| compound | symmetry | functional | E_form [eV/atom] | lab value |
|---|---|---|---|---|
| Sr-Co-Ga compound Sr3Co2Ga3 | C2/m, No. 12 | r2SCAN | -0.21 | - |
| Tb16B4Br23 | C2/m | r2SCAN+rVV10 | -1.74 | - |
| Rb6ScS4 (rubidium scandium sulfide) | P6_3mc, No. 186 | r2SCAN+rVV10 | -1.43 | - |
| CrPa(AsO4)2 | Cm, No. 8 | r2SCAN+U | -2.10 | - |
| RbIrCl6 (rubidium iridium chloride) | R-3m, No. 166 | r2SCAN+rVV10 | -1.05 | - |
| Zn2WMoN4 (zinc tungsten molybdenum nitride) | P-6m2, No. 187 | r2SCAN | -0.41 | - |
| Ni-Rh-Ir compound NiRh4Ir | Cmc2_1, No. 36 | r2SCAN | 0.03 | - |
| Nb3BrCl7 | Cm, No. 8 | r2SCAN+rVV10 | -1.58 | - |
| YHgTe2 (yttrium mercury telluride) | P-1, No. 2 | r2SCAN+rVV10 | -1.06 | - |
| Cs2Rh3S4 (cesium rhodium sulfide) | Fmmm, No. 69 | r2SCAN+rVV10 | -0.85 | - |
| zinc orthotitanate | Fd-3m, No. 227 | r2SCAN | -2.32 | formation enthalpy = -1652.1 kJ/mol (spinel, 298.15 K) |
| RbK(NO3)2 | C2/c, No. 15 | r2SCAN | -1.05 | - |
| ZrPdAs2 | P4/nmm | r2SCAN | -0.80 | - |
| LaVO2(IO3)4·H2O | P2_1, No. 4 | r2SCAN | -1.15 | - |
| Y-Pt-Al compound Y2PtAl8 | P4/mmm, No. 123 | r2SCAN | -0.59 | - |
| C2H4Ba2F2O6S2 | P21/c | r2SCAN+rVV10 | -1.79 | - |
| La-Co-Ni-Ir compound La8CoNi2Ir | P2/m, No. 10 | r2SCAN | -0.23 | - |
| Ca2Ru3B5 (calcium ruthenium boride) | C2, No. 5 | r2SCAN | -0.47 | - |
| Nb-Mn-Pt compound Nb2Mn3Pt | P6_3/mmc, No. 194 | r2SCAN | -0.29 | - |
| LaYIn3 | Cmcm | r2SCAN | -0.63 | - |
| La-Fe-Ga compound LaFeGa2 | Cmmm, No. 65 | r2SCAN | -0.45 | - |
| TlCO3 | R-3, No. 148 | r2SCAN | -1.22 | - |
| CuMgO2 (copper magnesium oxide) | I4_1/amd, No. 141 | r2SCAN+U | -1.88 | - |
| SrReO3 (strontium rhenium oxide) | C2/m, No. 12 | r2SCAN | -2.38 | - |
| PtAg5Au4 | P4/mmm | r2SCAN | -0.06 | - |
| Ca2ZnGa | P4/mmm | r2SCAN | -0.37 | - |
| Co-Ni-Pt compound CoNiPt | I4mm, No. 107 | r2SCAN | -0.06 | - |
| Sr-Ca-Ag compound SrCa3Ag | P2_1/m, No. 11 | r2SCAN | -0.09 | - |
| CsLiSnCl6 (cesium lithium tin chloride) | P312, No. 149 | r2SCAN+rVV10 | -1.71 | - |
| MgCu4Si2 (magnesium copper silicide) | R-3m, No. 166 | r2SCAN | -0.05 | - |
| Zr6Bi2P (zirconium bismuth phosphide) | P-62m, No. 189 | r2SCAN | -0.70 | - |
| Cs2KAl3F12 (cesium potassium aluminum fluoride) | R-3m, No. 166 | r2SCAN | -3.67 | - |